Formula & Symmetry & Method & Result & experiment \\
\hline
CsTaO3 & Pm-3m & DFT-r2SCAN & energy of formation -2.62 eV/atom & - \\
Sr4MnTe5 & R-3m & DFT-r2SCAN & volume 35.0 Å³/atom & - \\
La2HgMnO6 & P2_1/c & DFT-PBE & density 7.63 g/cm³; energy above competing phases 88 meV/atom; cohesive energy 5.41 eV/atom & - \\
BeSiN2 (beryllium silicon nitride) & Pmc2_1 & DFT-PBE & net moment 0.00 μB/atom & - \\
MgMn(HF2)2F2 & P2_1/c & r2SCAN+U & shear modulus 23 GPa; Young's modulus 48 GPa & - \\
Sc2Tl & P6_3/mmc & DFT-PBE & density 6.96 g/cm³; cohesive energy 3.69 eV/atom; states at Fermi level 1.18 per eV per atom & - \\
KB4F13 & P1 & DFT-r2SCAN & density 2.28 g/cm³; energy above competing phases -1 meV/atom & - \\
Ba2BiAs2 & Fmmm & DFT-PBE & energy of formation -0.80 eV/atom & - \\
Li4YCuSn2 & R3m & DFT-r2SCAN & shear modulus 31.5 GPa; Young's modulus 78.4 GPa & - \\
parascandolaite (potassium trifluoromagnesate) & - & DFT-HSE06 & theoretical least direct gap 9.76 eV; density 3.11 g/cm³; energy above competing phases -18 meV/atom & density 3.15 g/cm³ (perovskite) \\
C3H7O3Br & P1 & r2SCAN+D4 & energy of formation -0.40 eV/atom & - \\
TiTa2CAs & Cmcm & DFT-r2SCAN & net moment 0.00 μB/atom & - \\